## Co6 Nb1 Ta1 [P4/mmm]
MACE-MPA-0 (machine-learned potential) results
enthalpy of mixing ΔH_mix from the Pm-3m end members TaCo3 and NbCo3: -3.027 meV per atom